1. tetragonal MgSc2Au2 intermetallic (P4/mbm, no. 127), (100) face, slab thickness = 15.3 Å: BLYP electron work function 2.64 eV
2. tetragonal BSi2As(110) surface (I-42d, no. 122), slab thickness = 9.0 Å: LAK electron work function 4.61 eV
3. tetragonal TaMn4Al3 intermetallic (P4/mmm, no. 123), (110) face, slab thickness = 4.2 Å: DFT (r2SCAN) electron work function 4.61 eV
4. AgCu7, (100) film, about 7 Å thick, with Rh for the outermost Ag: DFT (PBEsol) electron work function 4.73 eV
5. AlB2-type scandium diboride(10-11) surface, slab thickness = 8.5 Å: vdW-DF3-opt2 electron work function 4.10 eV; vs measured: ScB2 (P6/mmm): work function = 2.9 eV (298 K)
6. tetragonal Ti3Ir2Pt intermetallic (P4/mmm, no. 123), (101) face, slab thickness = 11.1 Å: hybrid DFT (HSE06) electron work function 4.06 eV
7. orthorhombic SnTiS3Se(110) surface (Imm2, no. 44), slab thickness = 5.0 Å: optB88-vdW electron work function 5.31 eV
8. rhombohedral Co5Cu2 intermetallic (R-3m, no. 166), (11-20) face, slab thickness = 6.2 Å: BEEF-vdW electron work function 4.64 eV
9. delafossite CuGaO2 (R-3m), (10-10) surface, 6.0 Å film: hybrid DFT (HSE06) (remark: doubtful) electron work function 6.09 eV
10. tetragonal Zr3Fe2Ir intermetallic (P4/mmm, no. 123), (110) face, slab thickness = 6.8 Å: DFT (r2SCAN) electron work function 4.03 eV
11. CaLaZn (I4mm), (110) surface, 12.7 Å film: DFT (r2SCAN) electron work function 2.86 eV
12. calcium yttrium zirconium nitride (Ca3YZr2N6), slab cut parallel to the (010) plane, ~10 Å thick ({11-20} of the parent hexagonal lattice): hybrid DFT (HSE06) electron work function 4.05 eV